Calculated properties

- TiO2(101) (anatase, clean surface), surface Ti atom (bonded to 5 O and H; 0.9 Å below the adsorbate-free surface's top heavy atom) beside intact adsorbed trisilylamine, coverage 0.86 per nm²: r²SCAN ΔSCF on r²SCAN+rVV10 geometries (remark: its lab check passed, but had no case like this; at best metastable, as a reacted form is lower; less sure for a transition metal in a compound) Ti 2p3/2 CLS in the initial-state approximation, relative to the substrate peak -0.33 eV
- bare amorphous Al2O3, Ti atom (bonded to 4 Cl, and to 2 O of the surface) of intact adsorbed TiCl4, coverage 0.90 per nm²: r²SCAN ΔSCF on r²SCAN+rVV10 geometries (remark: not checked against measurements; one small patch, and a learned potential made the glass; at best metastable, as a reacted form is lower; less sure for a transition metal in a compound) initial-state component of the Ti 2p3/2 binding energy shift with respect to Ti coordinated by 4 Cl atoms in gaseous TiCl4 0.54 eV